Compound	System	Theory	Remark	E_TS − E(gas-phase reactant) [eV]
loss of one H atom from adsorbed HCOOH to the Mo(110) surface, leaving HCOO* and H*, at a PF3 precoverage of 3.6 per nm²	cell cross-section 1.12 nm^2	RPBE//rev-vdW-DF2	any barrier to entering the layer is left out	-0.07